We ran PBEsol, Reuss's bound at 300 K on hexagonal Ti₃Mo₂Si₃N (P6₃/mcm, no. 193) and found that its Reuss-averaged bulk modulus at room temperature (PBEsol) is 204.3 GPa.
We ran r2SCAN on monoclinic BaI₄ (P2₁, no. 4) and found that its V/N is 46.2 Å³/atom.
We ran r2SCAN on KNa2Ag2Cl5 (Immm) and found that its crystallographic density Dx is 3.41 g cm⁻³ and its cohesive energy Ec is 3.04 eV/atom.
We ran r2SCAN on rhombohedral Rb₃BiS₄ (R3c, no. 161) and found that its V/N is 33.5 Å³/atom.
We ran HSE06 with spin-orbit coupling on trigonal NH₄In₂I₃ (P3m1, no. 156) and found that its minimum direct gap minus fundamental gap from HSE06 with spin-orbit coupling is 0.04 eV and its Eg(HSE06) − Eg(HSE06+SOC) is 0.27 eV.
When NaPb5 (Cmmm) is calculated with r2SCAN, the crystallographic density Dx is 9.76 g cm⁻³, the energy relative to the most stable decomposition products is 9 meV atom⁻¹, the cohesive energy Ec is 2.63 eV/atom and the density of states at the Fermi level is 0.38 per eV per atom.
We ran PBEsol on rhombohedral PdCu₄Al₂ (R3̄m, no. 166) and found that its net magnetic moment μ is 0.00 Bohr magnetons per atom.
As measured, ZnB2O4 (phase not stated) has a refractive index of 1.643 (at 589 nm, least principal value). We ran HSE06, on the structure from r²SCAN+rVV10, of the electrons alone, at long wavelengths on ZnB2O4 (Ibam) and found that its birefringence Δn calculated with HSE06 is 0.067 and its refractive index from the HSE06 hybrid functional is 1.668.